Computed values

GeH$_{4}$ adsorbate on a hydroxylated α-Al$_{2}$O$_{3}$(0001) surface with a bridging OH coverage of 15.3 per nm², coverage 0.73 per nm², intact by r2SCAN+rVV10 (remark: not checked against measurements) => E$_{ads}$ (negative for stable adsorption) -0.28 eV
formation of NH* and OH* from NH$_{2}$* and O* on Si-terminated MoSi$_{2}$(10$\bar{1}$1) (hexagonal phase) by harmonic transition-state theory on optB88-vdW//rev-vdW-DF2 (remark: the same calculation in rev-vdW-DF2 missed its lab check on barriers) => log10 k$_{fwd}$ (s⁻¹ per site, unit coverages) at 200 °C 2.7, log10 k$_{fwd}$ (s⁻¹ per site, unit coverages) at 300 °C 4.7, log10 k$_{fwd}$ (s⁻¹ per site, unit coverages) at 400 °C 6.1, log10 of the reverse rate coefficient in s⁻¹ per surface site at 300 °C, for unit coverages of the reacting species 8.0
the gas-phase dissociative ionization e⁻ + SiMe2(iPr) → SiMe(iPr)⁺ + CH3 + 2 e⁻ by B2GP-PLYP-D3(BJ)//ωB97X-D3(BJ) (remark: not checked against measurements) => thermochemical onset at 0 K 10.14 eV
amorphous Si3N4 with 4.3 NH2 and 4.3 NH per nm², (cyclopentadienyl)trimethoxohafnium adsorbed on a full inhibitor layer of acetylacetone (enol) (bound by Hacac + NH2* → C5H7O2* + NH3; 3.4 per nm²), 1.16 nm² cell by optB88-vdW//r2SCAN+rVV10 (remark: not checked against measurements; one patch of a glass that a learned potential made; the slab has a lower form) => molecular E$_{ads}$, negative for exothermic adsorption -1.10 eV
beta-Ga$_{2}$O$_{3}$ (C2/m), Cr substitutional on Ga, charge +1, spin 1, on the Ga site with 6 O at a mean 2.00 Å, about Cs symmetry, nucleus: Ga with 6 O at 1.93 to 2.12 Å, 3.14 Å from the atom with the most spin, mean of 2 alike by DD-PBE0 on HSE06 geometries (remark: the isotropic part lacks core polarization) => ⁶⁹Ga isotropic hyperfine coupling 12.8 MHz, axial hyperfine coupling constant b of ⁶⁹Ga (with A∥ = a + 2b) 0.93 MHz
amorphous indium gallium oxide with an atomic In:Ga ratio of 1:1, O atom (bonded to 1 In and 2 Ga; to 2 In and 1 Ga without the defect; 3.04 Å from the defect) at an O vacancy (charge +2; the missing O was bonded to 1 In and 2 Ga; nearest metals Ga at 1.9 Å, In at 2.5 Å, Ga at 2.7 Å, In at 3.4 Å and Ga at 3.5 Å) by r2SCAN (remark: such values missed their lab check; a learned potential made the glass; includes a lasting rearrangement of the glass; the sign means little, as η is near 1) => ¹⁷O C_Q 3.53 MHz, quadrupole asymmetry parameter η 0.93
amorphous In-Ga-Zn oxide (In:Ga:Zn = 1:1:4), O atom (bonded to 1 In, 1 Ga and 1 Zn; 2.55 Å from the defect) at an O vacancy holding two H (charge +2; as one H on metal and a hydroxyl; the missing O was bonded to 2 Ga and 1 Zn; nearest metals Ga at 1.8 Å, Zn at 1.9 Å, Ga at 2.0 Å, Ga at 3.2 Å and Ga at 3.4 Å) by r2SCAN (remark: not checked against measurements; a learned potential made the glass; without the cell's charged background, about 0.2 eV higher per unit of positive charge; with the core hole its sign may differ) => initial-state O 1s core-level shift (CLS) from the mean O binding energy in the defect-free film -0.25 eV, O 1s binding energy shift in the initial-state approximation, relative to the same atom without the defect 0.18 eV
gaseous NiClBr, name: bromochloronickel by ωB97M-V without VV10//ωB97X-D3(BJ) => total dipole moment 0.29 D
Ni5Sb2 (C2/m), r2SCAN structure, axes b < c < a by HSE06 + Boltzmann transport with a constant relaxation time (remark: the same calculation in r2SCAN missed its lab check on Hall coefficients for a constant mean free path; the mean Hall coefficient's sign depends on the scattering that is assumed) => orientationally averaged weak-field ordinary Hall coefficient at 295 K 0.175 ×10⁻¹⁰ m³/C
monoclinic ZrO2 (P21/c), interstitial C, charge +1, spin 1/2, about C1 symmetry, nucleus: O with 3 Zr at 2.02 to 2.13 Å, 2.56 Å from the atom with the most spin by HSE06 (remark: this charge is never the stable one; the sign means little, as η is near 1) => eQV_zz/h at the ¹⁷O nucleus -0.77 MHz, η 0.99
clean Mo(110), surface Mo atom (bonded to 10 Mo, and to 2 C of the adsorbate; level with the adsorbate-free surface's top heavy atom) beside intact adsorbed W(CO)6, coverage 0.89 per nm² by RPBE ΔSCF on r2SCAN+rVV10 geometries (remark: its lab check passed, but had no case like this; partly dissociated, with a bond stretched by over 18%) => BE(Mo 3d5/2) relative to the Fermi edge with single-line experimental calibration 227.59 eV, Mo 3d5/2 chemical shift referenced to the substrate's own Mo 3d5/2 line -0.31 eV
KNbO$_{3}$ perovskite, stress-free, space group R3m, pseudocubic axes a ≤ b ≤ c by PBEsol (remark: the same calculation in r2SCAN+rVV10 missed its lab check; the cell is polar, so this may be a frozen ferroelectric's response; one mode may be slightly unstable) => soft phonon frequency for polarization along a 203 cm-1, soft-mode frequency along the b axis 202 cm-1, soft-mode frequency ω$_{s}$ in the c direction 202 cm-1, soft-mode fraction of the ionic dielectric constant along a 0.70, relative contribution of the soft mode to the lattice dielectric constant along b 0.54, relative contribution of the soft mode to the lattice dielectric constant along c 0.54
gaseous Cu(OtBu)⁺, cation of: (tert-butoxo)copper by ωB97M-V//ωB97X-D3(BJ) => spin multiplicity of the lowest electronic state 2
Si(001)-(2×1):H surface, apart from the reacting sites, reaction Si3H8(g) → SiH(SiH3)2* + H* (dissociative adsorption) at neighbouring atoms of two dimers in one row (bare Si and bare Si), 2.36 nm² cell by r2SCAN+rVV10 (remark: the saddle may be that of another motion) => zero-point vibrational energy (ZPVE) correction to the barrier height, measured from the adsorbed state -0.03 eV, zero-point correction to E$_{TS}$, with the separated reactants as the zero of energy -0.02 eV
SiOCN (amorphous, 11 at% H, model formula Si$_{40}$O$_{40}$N$_{18}$C$_{10}$H$_{14}$), reaction Si-C + NH3 → Si-NH2 + H-C of one molecule with one Si-C bond, at one 1.89 Å bond picked for a low transition state, with the attacked Si bonded to 2 O, 1 N and 1 C, and the leaving C to 2 H and 2 Si at angles of 101°, 111° and 118° to the bond, at the transition state by r2SCAN+rVV10 (remark: the glass is a bond-switching model) => wavenumber of the imaginary mode with the remaining glass immobilised 307 cm-1, d(Si–C) between the attacked and leaving atoms 2.86 Å, r(Si_attacked–N_molecule) 1.86 Å, internuclear distance r from the transferred H to the N of the attacking molecule 1.05 Å, distance between the leaving C and the transferred H 1.92 Å
the gas-phase protolysis Ru(C2H5)Cp(CO)2 + HN(CH3)2 → Ru(N(CH3)2)Cp(CO)2 + C2H6 by r2SCAN-D4//ωB97X-D3(BJ) (remark: the same calculation in ωB97M-V missed its lab check on transition metals' reaction enthalpies) => ΔH of reaction at 298 K 7.3 kJ mol⁻¹
amorphous SiO$_{2}$ with 4.1×10¹⁴ OH/cm², reaction O-H* + MoCl5 → O-MoCl4* + HCl at a full inhibitor layer of butanoic acid (bound by nPrCOOH + OH* → C4H7O2* + H2O; 3.4 per nm²), 1.45 nm² cell, gas at 10 Pa by transition-state theory on rev-vdW-DF2//r2SCAN+rVV10 (remark: not checked against measurements; an unconfirmed saddle; one patch of a glass that a learned potential made; the slab has a lower form; with estimated vibrations) => log k (base 10, k in s⁻¹) for the surface reaction from the adsorbed state at 400 °C -7.9
SiO2 on Si(110), O atom (bonded to 2 Si at 1.62 to 1.67 Å with an angle of 128°; 5.7 Å from the defect's centre; 1.0 Å into the amorphous SiO2 from the interface) at interstitial H (charge -1; 4.5 Å into the Si from the interface) in a stack by HSE06 ΔSCF (remark: atoms' shifts narrowly missed their lab check; one small model of the interface) => O 1s BE shift (reference: mean peak position inside the amorphous SiO$_{2}$, defect absent) -1.32 eV
Si$_{2}$N$_{2}$O (Cmc2$_{1}$), As$_\text{i}$ diffusion, path: the lowest for long-range travel along one line, charge -1 by r2SCAN (remark: a rival form or path lies close; not checked against measurements) => lowest principal component of the activation elastic dipole tensor, transition state minus the orientation average of the ground state (positive if the crystal expands) -0.2 eV, middle eigenvalue of ΔP = P$_{saddle}$ − ⟨P$_{ground}$ state⟩, with ⟨ ⟩ the average over orientations (positive for lattice expansion) 6.2 eV, largest principal value of the saddle-point elastic dipole tensor relative to the orientationally averaged ground-state dipole tensor (positive for lattice expansion) 19.4 eV
fragmentation of surface-bound Al(N(CH$_{3}$)$_{2}$)Br into AlBr and N(CH$_{3}$)$_{2}$ adsorbates on the aluminum-terminated (110) facet of Al$_{3}$Ti by rev-vdW-DF2 => length of the breaking Al-N bond in the transition state 3.03 Å, absolute value of the transition-state imaginary frequency, frozen slab 143 cm-1, net Bader charge on the adsorbate in the activated complex -0.99 e, E$_{ZPE}$(TS) − E$_{ZPE}$(IS) -0.04 eV
amorphous 1:2:1 indium-gallium-zinc oxide, H atom (of a hydroxyl; nearest O at 1.003 and 1.57 Å; its O has Ga at 1.85 Å (which has 4 O), In at 2.11 Å (6 O)) at interstitial H (charge +1; as a hydroxyl; nearest metals Ga at 2.5 Å, Ga at 2.5 Å, In at 2.6 Å, Ga at 2.9 Å and Ga at 3.3 Å) by r2SCAN (remark: such values missed their lab check, which had only other elements; a learned potential made the glass) => NQCC C_Q for ²H 0.183 MHz, quadrupole asymmetry parameter η 0.07
InGaZnO$_{4}$ with an amorphous structure, O atom (bonded to 1 In, 1 Ga and 2 Zn; 3.40 Å from the defect) at an O vacancy (charge +2; the missing O was bonded to 3 In; nearest metals In at 2.1 Å, In at 2.2 Å, In at 2.2 Å, Zn at 3.0 Å and In at 3.2 Å) by HSE06 on r2SCAN geometries (remark: such values missed their lab check; a learned potential made the glass) => ¹⁷O C_Q 2.51 MHz
surface-bound HfBr$_{4}$ on (210)-oriented HfSi (silicon termination, axial lengths b < c < a) by rev-vdW-DF2 => nearest surface Si distance from adsorbate Hf 2.67 Å, d$_{min}$(Hf_ads-Hf_surf) 3.32 Å, nearest surface Hf distance from adsorbate Br 2.67 Å, maximum Hf-Br bond length within the adsorbate 2.71 Å
hydroxylated wz-ZnO(0001) with 5.6 bridging OH per nm², reaction O-H* + ZnEt2 → O-ZnEt* + C2H6 (first ligand exchange), 1.08 nm² cell by transition-state theory on RPBE//r2SCAN+rVV10 (remark: r2SCAN+rVV10 missed its lab check on barriers; a barrierless path may exist; a higher saddle may lie on the way; the polar slab has an unscreened field) => log10 k$_{int}$ (k$_{int}$ in s⁻¹, from an intermediate) at 100 °C 3.3, log10 k$_{int}$ (k$_{int}$ in s⁻¹, from an intermediate) at 200 °C 5.2, log10 k$_{int}$ (k$_{int}$ in s⁻¹, from an intermediate) at 300 °C 6.4, log10 k$_{int}$ (k$_{int}$ in s⁻¹, from an intermediate) at 400 °C 7.3